Compound, Space group, Case, Functional, Remark, Result
S-decorated O vacancy near the interface of amorphous HfO2 on amorphous InGa3Zn2O8, -, "depth in a-HfO2 = 0.2 Å, relative to interface 1", r2SCAN, one site in one model; includes a wider rearrangement of the stack; a lower structure may be missing; not checked against measurements, "passivation reaction energy (negative if exothermic) exchanging atoms with orthorhombic S8 (Fermi level at mid-gap of amorphous InGa3Zn2O8) -1.43 eV; passivation energy by reaction with H2S and release of H2, negative if exothermic, Fermi level at midgap of amorphous InGa3Zn2O8 -1.15 eV"
ordered Sc0.125Al0.875N, Cm, "Si_Al center, ordered-alloy cell, site 4b, N coordination number 4, mean interatomic distance to these N atoms 1.89 Å", HSE06, -, minimum Si–N interatomic distance in charge state 0 1.77 Å; displacement of Si from the lattice site in charge state 0 0.15 Å; minimum Si–N interatomic distance in charge state -1 1.84 Å; displacement of Si from the lattice site in charge state -1 0.40 Å
overlayer of AlCl on Al-terminated RuAl(100), -, slab cell with a surface area of 1.07 nm², rev-vdW-DF2, lies above a mixture of thinner and denser layers in rev-vdW-DF2, WF at 1.9 per nm² 4.05 eV
InAl7N8, Cm, "Ru on In's site, an ordered alloy", HSE06, -, minimum Ru–N interatomic distance in charge state -1 2.05 Å; displacement of Ru from the lattice site in charge state -1 0.20 Å; minimum Ru–N interatomic distance in charge state -2 2.12 Å; displacement of Ru from the lattice site in charge state -2 0.26 Å
HfZrO4, Cmmm, Ta on Zr's site, DD-RSH-CAM, this charge state isn't settled, minimum Ta–O interatomic distance in charge state -2 1.99 Å; displacement of Ta from the lattice site in charge state -2 0.23 Å; minimum Ta–O interatomic distance in charge state -3 1.99 Å; displacement of Ta from the lattice site in charge state -3 0.27 Å
bare Ta(110) surface, -, "ordered monolayer of the thiol C8H18S (R-SH → RS* + ½ H2, R = octyl), areal density 3.72 nm⁻², 2-molecule supercell", rev-vdW-DF2, this kind of calculation missed its lab check, "monolayer height, measured from the uncoated surface's highest atom to the molecules' highest atom with H omitted 9.1 Å"
"a-Si3N4 with chemisorbed MoCl4 (NH2: 4.3 nm⁻², NH: 4.3 nm⁻², formed via N-H* + MoCl5 → N-MoCl4* + HCl)", -, "reaction MoCl4* + H2 → MoHCl3* + HCl, in-plane cell area 1.16 nm²", HSE06-D3(BJ)//r²SCAN+rVV10, not checked against measurements; its edge-sharing tetrahedra may be unusually reactive; one patch of a glass that a learned potential made; the precursor's own reaction is doubtful; the slab has a lower form, "ETS − EIS, with the adsorbed state as initial state (IS) 0.92 eV; saddle-point energy relative to the isolated reactants 0.83 eV; energy of the separated products relative to the separated reactants 0.80 eV; ΔE_rxn (separated reactants → separated products, surface annealed) 0.48 eV"
clean W(110) surface, -, "Mo(CO)6 adsorbed on a full inhibitor layer of butylamine (bound by BuNH2 → C4H10N* + ½ H2; 6.1 per nm²), less one molecule per cell,, in-plane cell area 1.48 nm²", transition-state theory on r²SCAN+rVV10, not checked against measurements; it binds more strongly between the inhibitors; rates may be too high at low temperature; with estimated vibrations, log10 of the molecular desorption rate constant in s⁻¹ at 150 °C 12.9
bare TiN(100) surface, -, "surface Ti atom (bonded to 5 N, and to O of the adsorbate; 0.1 Å below the adsorbate-free surface's top heavy atom; one of 2 alike) beside intact adsorbed MeSO3H, coverage 0.86 × 10¹⁴ cm⁻²", r²SCAN+rVV10, "at best metastable, as a reacted form is lower", length of the shortest titanium–nitrogen bond 2.03 Å; Ti-N bond length (max) 2.13 Å; Ti–O bond length to the adsorbate 2.40 Å
TiO2 in the α-PbO2 structure with 2 Ti replaced by Bi and 1 oxygen vacancy in a cell of 16 formula units, -, "most favorable arrangement found, P1 symmetry, no external stress", HSE06 on r²SCAN+rVV10 geometries, not checked against measurements; the α-PbO2-type cell is partly reconstructed; the α-PbO2-type cell's phonons weren't tested, theoretical band gap 3.23 eV
SiO2 in non-crystalline form, -, one NH3 molecule, transition-state theory on PBE0-D3(BJ) on r²SCAN+rVV10 geometries, not checked against measurements; a learned potential made the glass; may hold only below about 10^3 Pa; uncertain by an order of magnitude or more; a real film may be far more permeable; in some cells a lower path may be missing, "decadic logarithm of the gas permeability coefficient in mol/(m s Pa), low-concentration limit, 25 °C, median of 5 model cells -20.5"
aqueous equilibrium [SbCl3(H2O)] + Cl⁻ ⇌ [SbCl4(H2O)]⁻, -, -, r²SCAN-D4/SMD//B3LYP-D4 with 12 explicit outer waters, the same calculation in ωB97M-V/SMD missed its lab check; the method's mean absolute error on like measurements is 1.9 log units, log₁₀ K_bind (25 °C) 0.1